DFT results

Task: estimate the optB88-vdW result for Pd₅Cu₃ (P4/mmm, No. 123) (lattice parameters set to Au₅Cu₃ values).
Answer: density of states within about 0.2 eV of the Fermi energy 1.228 states/eV per atom